## gaseous SeOF3, name: trifluorooxoselenium
ωB97M-V//ωB97X-D3(BJ) results
weight of F-centered 2p orbitals in the vertical-ionization hole orbital: 41 %
weight of O-centered 2p orbitals in the vertical-ionization hole orbital: 21 %